hexagonal La2O3 [P-3m1], Bi on La's site by HSE06 (remark: this charge state isn't settled) => nearest-neighbour distance dNN of Bi (neighbour: O), charge -2 2.36 Å, off-center displacement of Bi (charge state -2) 0.26 Å